Simulation summary

Task: estimate the HSE06 on r2SCAN geometries result for an In atom (bonded to 6 O; 3.54 Å from the defect) at an O vacancy holding one H (charge +1; as H on metal; the missing O was bonded to 4 In; nearest metals In at 2.1 Å, In at 2.2 Å, In at 2.2 Å, In at 2.4 Å and In at 3.8 Å) in amorphous In-Zn-O with In:Zn = 5:1 (remark: such values missed their lab check, which had only other elements; a learned potential made the glass; includes a lasting rearrangement of the glass; the sign means little, as η is near 1).
Answer: ¹¹⁵In nuclear quadrupole coupling constant (C_Q) -94 MHz

Q: What does r2SCAN+rVV10 give for the etch step (*NH)SiF(CH3)2 + H2O(g) → *NH2 + SiF(CH3)2(OH)(g) (H2O breaking the last Si-N back bond) on α-cristobalite SiO2(101) with 4.9 single silanols per nm² (1.63 nm² cell) (remark: this method missed its lab check on barriers)?
A: The activation energy from the adsorbed state is 1.17 eV, the saddle-point energy relative to the separated-reactant asymptote is 0.58 eV and the reverse barrier from the adsorbed products is 1.32 eV.

Q: What does DFT (r2SCAN) give for the Σ3 (112)[1-10] STGB in bcc W (0 K tensile test along the boundary normal without Poisson contraction, 20-site bicrystal, smallest width 2.7 Å, boundary separation 13 Å, cutoff energy 450 eV, strain referenced to the pristine bicrystal length, tensile positive)?
A: The tensile stress at 18% strain is 45.5 GPa, the tensile stress at 21% strain is 47.8 GPa and the tensile stress at 24% strain is 49.4 GPa.

Task: estimate the rev-vdW-DF2 result for the reaction AlI2* + NiCl2* → AlClI2* + NiCl* on the Al-terminated NiAl(100) surface.
Answer: transition-state Ni–Cl bond length for the bond being broken 2.42 Å, Al-Cl bond length in the transition state (forming bond) 2.53 Å, abs(ν_imag) at the TS, rigid slab 92 1/cm, q_Bader(ads) at the TS -3.08 e and change in forward activation energy on including zero-point energy -0.01 eV

Q: What does HSE06 on r2SCAN geometries give for P on Si's site at the Si core of the 90° Shockley partial in SiC (F-43m) (Burgers vector 1/6⟨112⟩, line along ⟨110⟩, glide plane (111), core structure: glide set, with the double-period reconstruction, one defect per 12.3 Å of line) (remark: the same calculation in r2SCAN missed its lab check in Si)?
A: The defect–dislocation interaction energy, attraction counted as positive, Fermi energy 0.64 eV above the valence band edge is 0.68 eV and the defect–dislocation interaction energy, attraction counted as positive, Fermi energy 2.23 eV above the valence band edge is 0.68 eV.

Q: What does hybrid DFT (HSE06) give for nickel substituting for zirconium in monoclinic zirconium oxide (M_tot = 2 μ_B at q = -2, M_tot = 1 μ_B at q = -3)?
A: The (2-/3-) thermodynamic transition level above the valence band edge is 5.13 eV and the (2-/3-) thermodynamic transition level below the conduction band edge is 0.16 eV.

Task: estimate the hybrid DFT (HSE06) result for Ir on Mg's site in MgZnSe2 (P-4m2) (an ordered alloy).
Answer: zero-phonon line for electron capture in charge state +1 1.92 eV, Franck-Condon shift d_FC for capture of an electron by a center of charge +1 0.42 eV, average phonon energy for electron capture in charge state +1 24 meV, Huang–Rhys factor S (lower bound, electron capture, q = +1) 17.3, classical activation energy for non-radiative electron capture by a centre of charge +1 1.33 eV and peak photon energy emitted if electron capture by the +1 charge state is radiative 1.50 eV

Task: estimate the DD-PBE0 on HSE06 geometries result for a rhodium interstitial in alpha-aluminium oxide (charge +2, spin 1/2, about Ci symmetry, nucleus: Al with 6 O at 1.81 to 2.08 Å, 2.86 Å from the atom with the most spin, mean of 2 alike).
Answer: quadrupole coupling constant C_Q(²⁷Al) -2.50 MHz and spin-up minus spin-down electron count in the atom's Voronoi cell -0.002 electrons